Compound	Symmetry	Case	Functional	Remark	Result
the reaction Ru(cymene)(chd)* + O* → Ru(cyclo[CH2CHCHCHCHCH])(cymene)* + OH* on Ru(10-15)	-	chd: 1,3-cyclohexadiene, cymene: p-cymene	harmonic transition-state theory on RPBE//rev-vdW-DF2	the barrier may be far too high, as the path may not begin at the reactant's lowest pose	log10 k_fwd (s⁻¹ per site, unit coverages) at 200 °C -1.8; log10 k_fwd (s⁻¹ per site, unit coverages) at 300 °C 0.8; log10 k_fwd (s⁻¹ per site, unit coverages) at 400 °C 2.6; log10 kb (s⁻¹ per site, unit coverages) at 300 °C -1.4
α-Ga2O3	R-3c	Al on Ga's site, neutral, 1e20 defects/cm³	HSE06 (partly with r2SCAN force constants) + T-matrix and Boltzmann transport	the same calculation in r2SCAN missed its lab check	average rate of phonon scattering by defects at 1.5 THz 0.12 ns⁻¹; average rate of phonon scattering by defects at 2 THz 0.42 ns⁻¹; average rate of phonon scattering by defects at 3 THz 2.9 ns⁻¹; average rate of phonon scattering by defects at 4 THz 15 ns⁻¹; average rate of phonon scattering by defects at 6 THz 47 ns⁻¹; average rate of phonon scattering by defects at 8 THz 52 ns⁻¹
gas-phase dissociative ionization e⁻ + Si(O)MeF → SiOF⁺ + CH3 + 2 e⁻	-	-	B2GP-PLYP-D3(BJ)//ωB97X-D3(BJ)	not checked against measurements	Eth (thermochemical, 0 K) 13.73 eV
a free-standing (100) film of 7 cation layers cut from cubic (fluorite, Fm-3m) CeO2	-	bare	one-shot HSE06 on r2SCAN+rVV10 orbitals and geometries	not checked against measurements; the k-mesh can miss a band edge	energy from the valence band maximum to the vacuum level (average of both surfaces) 7.78 eV
neutral Tc atom interacting with a neutral Ba atom in vacuum	-	lowest electronic state found, head-on collision, vs. center-of-mass energy	scalar-relativistic MP2	not checked against measurements	apsis of the collision at 30 eV 1.476 Å; apsis of the collision at 100 eV 1.221 Å; apsis of the collision at 300 eV 0.975 Å; apsis of the collision at 1000 eV 0.716 Å
gallium arsenide	F4̄3m	stretched along [100] with all other stress components relaxed to a constant 4 GPa hydrostatic pressure, stress and strain in excess of their hydrostatic values	PBEsol	-	true stress at 15% elongation 14.0 GPa; true stress at 17.5% elongation 16.0 GPa; true stress at 20% elongation 17.7 GPa; true stress at 22.5% elongation 18.8 GPa; true stress at 25% elongation 19.8 GPa; true stress at 27.5% elongation 20.2 GPa
aluminum	Fm3̄m	vacancy-mediated jump of one Cr solute atom into an adjacent vacant Al site, jump distance 2.83 Å, fractional displacement (0, 0.5, 0.5)	PBEsol + a wind-force scattering model	the same calculation in r2SCAN missed its lab check; the functionals differ widely	electron-wind coefficient K = Z*_wind ρ for current along the jump (negative for a push along the electron flow) -455 μΩ-cm
gaseous IrO2Cl2⁺	-	singlet, cation of: dichlorodioxoiridium	B2GP-PLYP-D3(BJ)//ωB97X-D3(BJ)	-	triplet energy relative to the singlet (without ZPE) 1.13 eV